Relaxed structures from a DFT study of Bi on As's site at the Ga core of the Frank partial of vacancy type in GaAs (F-43m)

They can include metastable forms and reference structures, such as a clean host or a free molecule. Learned potentials proposed many of the starting structures, and made any amorphous part.

The defect in the dipole's cell (As307BiGa308), relaxed in r2SCAN:
616
Lattice="21.3215 -21.2769 -1.8854 20.0624 21.2769 1.9412 0 0 16.0337" pbc="T T T"
As 23.969 -11.874 0.049
Ga 26.288 -11.041 0.027
As 26.29 -8.583 0.031
Ga 28.536 -7.616 0.003
As 33.073 -7.478 0.029
Ga 7.864 -6.637 0.044
Ga 35.288 -6.305 0.033
As 28.507 -5.206 0.019
Ga 24.008 -4.543 0.04
As 7.915 -4.168 0.032
Ga 30.553 -3.885 0.028
As 35.295 -3.793 0.029
Ga 10.279 -3.616 -0.031
Ga 3.354 -2.955 0.03
As 24.101 -2.109 0.038
Ga 29.536 -1.699 0.049
Ga 26.361 -1.22 0.015
As 3.501 -0.47 0.043
As 37.751 -0.361 0.023
As 19.104 -18.336 0.091
Ga 21.493 -17.579 0.093
As 21.584 -15.115 0.072
Ga 23.94 -14.337 0.059
Ga 16.943 -14.101 0.077
As 16.999 -11.635 0.07
Ga 19.346 -10.948 0.064
Ga 12.429 -10.4 0.078
As 19.379 -8.498 0.062
As 12.445 -7.945 0.089
Ga 21.701 -7.754 0.052
Ga 14.814 -7.389 0.059
As 21.708 -5.309 0.052
As 14.848 -4.958 0.061
Ga 17.193 -4.329 0.066
Ga 37.642 -2.862 0.052
As 17.248 -1.911 0.089
Ga 19.561 -1.174 0.068
Ga 12.705 -0.597 0.095
Ga 14.956 2.114 0.216
As 12.601 1.734 0.87
Ga 9.473 7.564 1.784
As 7.359 6.182 1.937
As 14.094 7.648 1.923
As 9.533 10.021 1.874
As 16.31 11.015 1.948
Ga 11.69 11.317 1.907
Ga 27.458 -14.293 2.034
As 27.47 -11.793 2.039
Ga 29.683 -10.637 2.014
As 29.745 -8.18 2.031
Ga 25.151 -7.766 2.039
Ga 31.878 -6.843 2.039
As 25.15 -5.316 2.041
Ga 27.408 -4.388 2.026
As 31.847 -4.362 2.04
As 4.505 -3.833 2.032
Ga 6.894 -3.164 2.034
Ga 34.038 -3.157 2.048
As 27.719 -1.954 2.029
Ga 22.995 -1.248 2.048
As 7.176 -0.651 2.023
Bi 34.008 -0.36 2.041
Ga 4.817 0.318 2.021
Ga 31.691 1.103 2.029
As 22.984 1.179 2.044
Ga 25.288 1.959 2.032
As 4.97 2.819 2.01
As 32.129 3.536 2.021
Ga 7.376 3.607 2.017
Ga 34.54 4.012 2.023
As 25.298 4.365 2.023
As 18.538 4.52 2.043
Ga 27.643 4.931 2.02
Ga 20.825 5.302 2.026
As 34.649 6.509 2.013
As 27.721 7.365 2.005
As 20.845 7.741 1.992
Ga 30.097 7.875 2.007
Ga 23.158 8.481 1.997
Ga 16.339 8.575 1.962
As 30.122 10.33 1.999
As 23.187 10.924 1.982
Ga 25.526 11.608 1.989
Ga 18.613 11.862 1.964
As 25.562 14.055 1.978
As 18.638 14.318 1.955
Ga 20.977 15.104 1.966
As 21.045 17.564 1.959
As 22.68 -18.406 2.102
Ga 17.95 -17.474 2.1
As 25.117 -15.148 2.067
As 18.068 -15 2.082
Ga 20.428 -14.271 2.078
As 20.481 -11.809 2.068
As 13.547 -11.333 2.07
Ga 22.817 -11.042 2.056
Ga 15.899 -10.714 2.074
As 22.841 -8.585 2.053
As 15.923 -8.264 2.074
As 8.958 -7.562 2.055
Ga 18.27 -7.622 2.067
Ga 11.308 -6.961 2.064
As 18.295 -5.186 2.071
As 11.325 -4.478 2.07
Ga 20.609 -4.454 2.06
Ga 13.733 -4.115 2.066
As 20.69 -2.018 2.061
As 13.709 -1.72 2.075
Ga 16.085 -1.078 2.081
Ga 38.953 0.459 2.051
As 16.256 1.313 2.091
Ga 18.522 2.091 2.061
Ga 13.995 5.255 2.127
As 11.571 4.742 2.538
As 12.745 1.496 3.385
As 10.849 6.879 3.661
Ga 12.898 8.271 3.905
As 12.893 10.702 3.923
As 15.151 14.233 3.943
As 17.505 17.595 3.948
As 19.972 20.879 3.948
Ga 26.275 -11.04 4.045
As 26.281 -8.58 4.047
As 12.448 -7.934 4.044
Ga 28.512 -7.583 4.031
As 33.078 -7.491 4.045
As 28.493 -5.184 4.041
Ga 24.012 -4.545 4.049
Ga 30.551 -3.881 4.047
Ga 3.355 -2.958 4.028
Ga 29.535 -1.696 4.002
As 3.506 -0.474 4
Ga 1.168 0.397 3.996
Ga 21.857 2.019 4.05
Ga 15.04 2.107 4.027
As 8.556 2.614 4.046
Ga 3.749 3.651 3.996
As 28.727 4.124 4.048
As 21.914 4.453 4.037
Ga 31.109 4.51 4.048
Ga 24.219 5.195 4.044
Ga 17.432 5.342 4.045
As 31.204 6.96 4.023
Ga 33.574 7.483 4.018
As 24.27 7.624 4.002
As 17.44 7.773 3.986
Ga 26.609 8.281 3.988
Ga 19.735 8.584 3.998
As 26.64 10.714 3.986
As 19.749 11.032 3.975
Ga 29.013 11.256 4.001
Ga 15.134 11.758 3.952
Ga 22.074 11.797 3.983
As 22.12 14.253 3.972
Ga 24.473 14.971 3.983
Ga 17.465 15.123 3.956
Ga 19.873 18.401 3.957
As 19.114 -18.344 4.106
Ga 21.498 -17.582 4.109
As 21.582 -15.118 4.085
Ga 23.938 -14.341 4.075
Ga 16.945 -14.101 4.084
As 23.961 -11.876 4.063
As 17.001 -11.637 4.076
Ga 19.347 -10.948 4.073
Ga 12.435 -10.388 4.059
As 19.381 -8.499 4.07
Ga 21.703 -7.755 4.06
Ga 14.813 -7.368 4.084
Ga 7.857 -6.633 4.059
Ga 35.289 -6.308 4.076
As 21.712 -5.31 4.061
As 14.839 -4.932 4.093
Ga 17.19 -4.325 4.076
As 7.9 -4.16 4.063
As 35.295 -3.794 4.07
Ga 37.641 -2.862 4.065
As 24.103 -2.112 4.054
As 17.248 -1.907 4.066
Ga 19.56 -1.167 4.056
Ga 26.365 -1.225 4.051
Ga 12.71 -0.788 4.135
As 37.75 -0.359 4.079
Ga 8.249 0.113 4.148
As 30.476 0.519 4.066
As 26.379 1.155 4.05
As 19.559 1.263 4.091
As 35.633 3.076 4.055
As 15.171 4.499 4.087
Ga 10.268 -3.64 4.176
Ga 35.438 0.558 4.158
Ga 11.03 3.088 4.252
As 10.354 -1.222 4.815
Ga 28.576 1.843 4.83
Ga 9.559 7.323 5.786
As 9.598 9.87 5.832
As 7.348 6.146 5.901
As 13.994 7.517 5.939
Ga 11.69 11.295 5.93
Ga 27.494 -14.311 6.047
As 27.488 -11.805 6.036
Ga 29.716 -10.67 5.956
As 29.773 -8.191 6.005
Ga 31.894 -6.791 6.035
Ga 27.404 -4.379 6.049
As 31.891 -4.274 6.046
As 4.47 -3.848 6.041
As 27.745 -1.952 6.046
Ga 4.669 0.339 6.03
Ga 31.933 0.888 6.037
Ga 25.209 1.916 6.045
As 4.953 2.822 5.999
As 32.154 3.427 6.027
Ga 7.377 3.599 6.018
Ga 34.527 4.041 6.047
As 25.338 4.345 6.031
Ga 27.666 5.071 6.028
Ga 20.807 5.292 6.042
As 34.647 6.524 6.031
As 27.706 7.468 6.014
As 20.857 7.734 5.998
Ga 30.101 7.897 6.021
Ga 16.251 8.506 5.98
Ga 23.167 8.483 6.003
As 30.129 10.347 6.01
As 23.188 10.924 5.989
As 16.285 10.968 5.963
Ga 25.531 11.589 5.996
Ga 18.592 11.839 5.975
As 25.561 14.042 5.99
As 18.628 14.302 5.963
Ga 20.969 15.095 5.972
As 21.044 17.558 5.962
As 22.696 -18.406 6.116
Ga 17.937 -17.489 6.104
As 25.137 -15.148 6.075
As 18.059 -15.009 6.09
Ga 20.419 -14.276 6.086
As 20.476 -11.812 6.077
As 13.535 -11.307 6.079
Ga 22.811 -11.042 6.067
Ga 15.897 -10.726 6.079
As 22.839 -8.584 6.065
As 15.924 -8.282 6.076
Ga 25.147 -7.763 6.052
As 8.972 -7.568 6.061
Ga 18.268 -7.627 6.075
Ga 11.357 -7.089 6.076
As 25.148 -5.312 6.055
As 18.291 -5.193 6.077
As 11.41 -4.662 6.083
Ga 20.604 -4.46 6.065
Ga 13.746 -4.011 6.1
Ga 6.836 -3.164 6.064
Ga 34.076 -2.962 6.055
As 20.661 -2.027 6.067
As 13.857 -1.568 6.142
Ga 22.971 -1.259 6.056
Ga 16.206 -1.035 6.087
As 6.927 -0.635 6.084
As 34.129 -0.333 6.089
Ga 38.992 0.448 6.074
As 22.934 1.168 6.053
As 16.055 1.367 6.133
Ga 18.386 2.107 6.078
As 18.508 4.532 6.07
Ga 13.901 5.07 6.073
As 12.108 3.432 6.387
As 10.384 -1.187 7.341
Ga 28.595 1.844 7.293
As 10.705 6.859 7.843
Ga 12.833 8.19 7.939
As 12.878 10.649 7.939
Ga 26.288 -11.04 8.045
As 26.292 -8.582 8.049
Ga 28.539 -7.614 8.024
As 33.071 -7.46 8.048
As 28.514 -5.205 8.039
As 7.916 -4.167 8.048
Ga 10.279 -3.616 7.985
Ga 3.356 -2.956 8.048
Ga 29.547 -1.693 8.047
Ga 26.365 -1.224 8.041
Ga 8.338 0.209 7.963
Ga 1.175 0.398 8.041
As 30.525 0.512 8.035
As 26.385 1.156 8.04
As 8.587 2.822 8.046
As 35.618 3.046 8.043
Ga 3.772 3.653 8.006
As 28.732 4.138 8.017
As 21.92 4.451 8.04
Ga 31.122 4.486 8.02
Ga 24.223 5.195 8.016
As 31.208 6.946 8.019
Ga 33.567 7.506 8.027
As 24.267 7.624 8.013
As 17.448 7.773 7.982
Ga 26.605 8.282 8.033
Ga 19.741 8.581 7.991
As 26.636 10.713 8.012
As 19.75 11.029 7.98
Ga 29.008 11.255 8.012
Ga 15.118 11.734 7.964
Ga 22.073 11.793 7.99
As 15.154 14.214 7.965
As 22.111 14.247 7.98
Ga 24.46 14.96 7.987
Ga 17.468 15.119 7.967
As 17.508 17.592 7.959
Ga 19.882 18.399 7.967
As 20.017 20.876 7.965
As 19.109 -18.345 8.108
Ga 21.495 -17.579 8.11
As 21.583 -15.116 8.089
Ga 23.94 -14.337 8.076
Ga 16.944 -14.099 8.094
As 23.969 -11.874 8.066
As 17 -11.634 8.087
Ga 19.346 -10.948 8.081
Ga 12.427 -10.395 8.094
As 19.379 -8.498 8.079
As 12.444 -7.942 8.106
Ga 21.7 -7.754 8.069
Ga 14.814 -7.388 8.076
Ga 7.864 -6.635 8.06
Ga 35.278 -6.272 8.069
As 21.708 -5.309 8.07
As 14.847 -4.957 8.077
Ga 24.007 -4.543 8.059
Ga 17.193 -4.328 8.083
Ga 30.557 -3.879 8.051
As 35.286 -3.744 8.068
Ga 37.642 -2.852 8.073
As 24.103 -2.109 8.056
As 17.247 -1.911 8.105
Ga 19.56 -1.174 8.085
Ga 12.705 -0.597 8.111
As 3.508 -0.471 8.062
As 37.714 -0.355 8.067
Ga 35.357 0.512 8.084
As 19.562 1.256 8.052
Ga 21.856 2.017 8.056
As 15.112 4.516 8.118
Ga 17.388 5.344 8.079
Ga 14.955 2.114 8.232
Ga 10.73 4.355 8.163
As 12.601 1.734 8.885
Ga 9.473 7.568 9.802
As 14.095 7.646 9.942
As 9.533 10.026 9.891
Ga 11.687 11.328 9.928
Ga 29.687 -10.624 10.031
As 29.762 -8.161 10.047
Ga 27.412 -4.386 10.043
As 4.508 -3.834 10.049
As 27.732 -1.955 10.046
As 7.181 -0.652 10.04
Ga 4.825 0.318 10.037
Ga 31.869 0.994 10.046
Ga 25.281 1.956 10.049
As 4.973 2.82 10.027
As 32.156 3.479 10.038
Ga 7.378 3.608 10.035
Ga 34.541 4.037 10.04
As 25.298 4.363 10.039
Ga 27.641 4.942 10.037
Ga 20.824 5.303 10.042
As 7.36 6.184 9.955
As 34.649 6.524 10.029
As 27.72 7.372 10.021
As 20.845 7.741 10.009
Ga 30.099 7.87 10.024
Ga 23.157 8.482 10.013
Ga 16.341 8.571 9.982
As 30.122 10.327 10.016
As 23.187 10.925 9.998
As 16.314 11.011 9.972
Ga 25.525 11.61 10.005
Ga 18.615 11.86 9.982
As 25.562 14.056 9.994
As 18.641 14.316 9.974
Ga 20.98 15.102 9.984
As 21.048 17.562 9.977
As 22.685 -18.407 10.118
Ga 17.939 -17.49 10.109
As 25.119 -15.146 10.083
As 18.062 -15.011 10.097
Ga 20.424 -14.276 10.094
Ga 27.46 -14.289 10.051
As 20.479 -11.813 10.084
As 27.474 -11.788 10.056
As 13.545 -11.328 10.086
Ga 22.815 -11.044 10.073
Ga 15.898 -10.713 10.09
As 22.841 -8.586 10.07
As 15.922 -8.263 10.091
Ga 25.151 -7.766 10.056
As 8.957 -7.561 10.071
Ga 18.269 -7.621 10.084
Ga 11.307 -6.96 10.081
Ga 31.895 -6.787 10.056
As 25.152 -5.315 10.058
As 18.294 -5.185 10.088
As 11.324 -4.477 10.087
Ga 20.607 -4.454 10.076
As 31.89 -4.276 10.057
Ga 13.733 -4.114 10.083
Ga 6.896 -3.164 10.051
Ga 34.058 -2.942 10.064
As 20.689 -2.018 10.078
As 13.708 -1.72 10.092
Ga 22.994 -1.248 10.064
Ga 16.085 -1.079 10.097
As 34.06 -0.311 10.057
Ga 38.956 0.451 10.068
As 22.977 1.18 10.061
As 16.254 1.312 10.108
Ga 18.519 2.091 10.077
As 18.538 4.519 10.059
Ga 13.995 5.254 10.146
As 11.571 4.742 10.556
As 12.744 1.496 11.402
As 10.849 6.881 11.678
Ga 12.898 8.273 11.922
As 12.893 10.706 11.94
Ga 28.515 -7.582 12.043
Ga 3.357 -2.959 12.045
Ga 29.546 -1.691 12.038
As 3.513 -0.476 12.014
Ga 1.178 0.396 12.006
Ga 35.356 0.514 12.031
Ga 15.04 2.105 12.044
As 35.618 3.049 12.044
Ga 3.752 3.653 12.012
As 31.208 6.944 12.033
Ga 33.571 7.491 12.033
As 24.269 7.625 12.017
As 17.443 7.768 12.004
Ga 26.606 8.285 12.004
Ga 19.736 8.582 12.015
As 26.639 10.717 12.003
As 19.752 11.03 11.992
Ga 29.013 11.258 12.015
Ga 15.134 11.762 11.969
Ga 22.077 11.796 12
As 15.152 14.241 11.96
As 22.123 14.252 11.99
Ga 24.475 14.97 12
Ga 17.469 15.125 11.973
As 17.506 17.595 11.965
Ga 19.875 18.399 11.974
As 19.976 20.876 11.965
As 19.114 -18.344 12.115
Ga 21.498 -17.582 12.121
As 21.583 -15.118 12.101
Ga 23.938 -14.34 12.091
Ga 16.945 -14.101 12.097
As 23.962 -11.876 12.079
As 17.001 -11.637 12.091
Ga 26.276 -11.039 12.061
Ga 19.347 -10.948 12.088
Ga 12.435 -10.388 12.077
As 26.283 -8.579 12.063
As 19.38 -8.499 12.086
As 12.448 -7.934 12.062
Ga 21.703 -7.755 12.076
As 33.076 -7.473 12.059
Ga 14.812 -7.368 12.101
Ga 7.857 -6.633 12.076
Ga 35.279 -6.274 12.073
As 21.711 -5.31 12.077
As 28.5 -5.183 12.055
As 14.838 -4.932 12.111
Ga 24.011 -4.545 12.064
Ga 17.189 -4.325 12.093
As 7.901 -4.161 12.08
Ga 30.556 -3.876 12.058
As 35.286 -3.744 12.065
Ga 37.642 -2.851 12.078
As 24.104 -2.111 12.069
As 17.247 -1.907 12.083
Ga 19.559 -1.168 12.072
Ga 26.368 -1.23 12.059
As 37.712 -0.353 12.069
As 30.526 0.511 12.057
As 26.384 1.151 12.056
As 19.556 1.262 12.107
Ga 21.851 2.019 12.065
As 8.556 2.614 12.063
As 28.732 4.132 12.055
As 15.173 4.497 12.104
As 21.912 4.453 12.053
Ga 31.122 4.485 12.052
Ga 24.217 5.196 12.058
Ga 17.434 5.338 12.063
Ga 10.268 -3.64 12.194
Ga 12.71 -0.788 12.152
Ga 8.251 0.113 12.166
Ga 11.03 3.088 12.269
As 10.354 -1.222 12.834
Ga 28.594 1.842 12.796
Ga 9.558 7.326 13.802
As 9.598 9.874 13.848
As 7.348 6.147 13.917
Ga 11.687 11.305 13.942
Ga 29.716 -10.67 13.974
As 29.773 -8.191 14.02
As 34.129 -0.333 14.026
Ga 4.669 0.34 14.047
Ga 25.209 1.916 14.05
As 4.953 2.822 14.016
As 32.154 3.427 14.05
Ga 7.377 3.6 14.035
Ga 34.527 4.041 14.039
As 25.338 4.345 14.042
Ga 27.665 5.071 14.038
As 34.647 6.524 14.038
As 13.995 7.515 13.953
As 27.706 7.467 14.027
As 20.858 7.733 14.016
Ga 30.101 7.897 14.026
Ga 16.252 8.503 13.994
Ga 23.168 8.482 14.021
As 30.129 10.347 14.022
As 23.189 10.923 14.007
As 16.289 10.964 13.973
Ga 25.531 11.589 14.014
Ga 18.594 11.837 13.99
As 25.562 14.041 14.008
As 18.632 14.301 13.978
Ga 20.972 15.094 13.988
As 21.046 17.556 13.978
As 22.692 -18.405 14.131
Ga 17.948 -17.473 14.112
As 25.136 -15.148 14.092
As 18.065 -14.998 14.105
Ga 20.424 -14.27 14.102
Ga 27.493 -14.312 14.064
As 20.479 -11.808 14.094
As 27.488 -11.805 14.052
As 13.536 -11.312 14.095
Ga 22.813 -11.04 14.084
Ga 15.897 -10.727 14.096
As 22.84 -8.583 14.08
As 15.924 -8.283 14.093
Ga 25.148 -7.762 14.067
As 8.972 -7.569 14.078
Ga 18.268 -7.627 14.091
Ga 11.357 -7.09 14.094
Ga 31.894 -6.791 14.057
As 25.148 -5.312 14.069
As 18.291 -5.193 14.093
As 11.41 -4.662 14.101
Ga 20.604 -4.46 14.082
Ga 27.404 -4.379 14.06
As 31.891 -4.275 14.062
Ga 13.745 -4.011 14.118
As 4.47 -3.848 14.059
Ga 6.837 -3.165 14.081
Ga 34.076 -2.962 14.071
As 20.661 -2.027 14.084
As 27.746 -1.952 14.062
Ga 22.971 -1.259 14.071
Ga 16.206 -1.036 14.105
As 6.927 -0.635 14.101
Ga 38.992 0.448 14.062
Ga 31.933 0.888 14.057
As 22.934 1.167 14.065
Ga 18.386 2.106 14.097
As 18.509 4.531 14.088
Ga 13.902 5.068 14.089
Ga 20.808 5.291 14.059
As 13.857 -1.568 14.159
As 16.055 1.366 14.151
As 12.109 3.43 14.404
Ga 28.576 1.844 15.259
As 10.384 -1.187 15.36
As 10.704 6.858 15.858
As 12.878 10.649 15.947
Ga 8.336 0.208 15.981
As 30.475 0.519 16.026
Ga 35.439 0.556 15.957
As 26.38 1.16 16.046
As 35.633 3.074 16.032
Ga 3.769 3.653 16.022
As 28.726 4.13 16.024
Ga 31.11 4.512 16.024
Ga 24.224 5.193 16.031
As 31.204 6.962 16.029
Ga 33.57 7.498 16.042
As 24.268 7.623 16.03
As 17.449 7.773 15.998
Ga 12.832 8.19 15.95
Ga 26.607 8.278 16.05
Ga 19.741 8.581 16.009
As 26.637 10.71 16.03
As 19.75 11.028 15.997
Ga 29.008 11.254 16.027
Ga 15.117 11.734 15.966
Ga 22.073 11.792 16.007
As 15.154 14.214 15.954
As 22.111 14.247 15.998
Ga 24.46 14.96 16.005
Ga 17.467 15.119 15.977
As 17.508 17.593 15.969
Ga 19.882 18.399 15.98
As 20.018 20.876 15.964
Ga 1.166 0.399 16.052
As 19.566 1.256 16.07
Ga 21.861 2.016 16.072
As 8.586 2.821 16.062
As 21.922 4.45 16.057
As 15.113 4.516 16.134
Ga 17.389 5.344 16.096
Ga 10.73 4.354 16.179
